Calculated properties

Calculations on CeMnON in Pmc21 with DFT-r2SCAN yield a mean atomic volume of 15 Å³ per atom.
With DFT-HSE06, we obtain for ZrCrAgS4 in P2/m a theoretical energy gap of 1.4 eV.
With r²SCAN+rVV10, we obtain for CuIn5Te8 in P-42m an effective hole mass parallel to the ab plane of 0.50 mₑ and a hole effective mass along the c axis of 1.1 mₑ.
Calculations on BiSr2As2 in P4/mbm with r²SCAN+rVV10 yield a Sr 4d contribution to N(E_F) in states per eV per Sr atom of 0.23, a Bi 6s contribution to N(E_F) in states per eV per Bi atom of 0.11, a Bi 6p contribution to N(E_F) in states per eV per Bi atom of 0.21, an As 4s contribution to N(E_F) in states per eV per As atom of 0.006 and an As 4p contribution to N(E_F) in states per eV per As atom of 0.92.